{"formula": "geikielite (TiMgO3)", "sg": "#148", "case": "-2% biaxial strain in the (0001) plane", "xc": "PBE", "strain normal to the (0001) plane [%]": 1.335}
{"formula": "HgCdSSe", "sg": "#156", "case": "-1% biaxial strain in the (0001) plane", "xc": "LDA", "strain normal to the (0001) plane [%]": 0.973}
{"formula": "SnZnCu2O4", "sg": "#164", "case": "-2.4% biaxial strain in the (0001) plane", "xc": "PBEsol", "strain normal to the (0001) plane [%]": 1.685}
{"formula": "Sn3GeTe3Se", "sg": "#160", "case": "-2% biaxial strain in the (0001) plane", "xc": "PBEsol", "strain normal to the (0001) plane [%]": 2.691}
{"formula": "LuYSe2F2", "sg": "#166", "case": "-0.8% biaxial strain in the (0001) plane", "xc": "PBE", "strain normal to the (0001) plane [%]": 0.371}
{"formula": "Al4NiPt3", "sg": "#146", "case": "-0.5% biaxial strain in the (0001) plane", "xc": "PBEsol", "strain normal to the (0001) plane [%]": 0.468}
{"formula": "WMoS4", "sg": "P-6m2", "case": "-1% biaxial strain in the (0001) plane", "xc": "PBE+D3(BJ)", "strain normal to the (0001) plane [%]": 0.348}
{"formula": "ZnCoO2", "sg": "#156", "case": "-2% biaxial strain in the (0001) plane", "xc": "LDA", "remark": "not the ground state", "strain normal to the (0001) plane [%]": 2.177}
{"formula": "MoWSe2Te2", "sg": "#187", "case": "+2.4% biaxial strain in the (0001) plane", "xc": "rev-vdW-DF2", "strain normal to the (0001) plane [%]": -1.154}
{"formula": "ScLuO3", "sg": "P3m1", "case": "+0.8% biaxial strain in the (0001) plane", "xc": "PBEsol", "strain normal to the (0001) plane [%]": -0.923}
{"formula": "Zn2CaSb2", "sg": "#164", "case": "+1.5% biaxial strain in the (0001) plane", "xc": "LDA", "strain normal to the (0001) plane [%]": -1.120}
{"formula": "ZrSiC2", "sg": "#156", "case": "-2% biaxial strain in the (0001) plane", "xc": "PBEsol", "strain normal to the (0001) plane [%]": 1.236}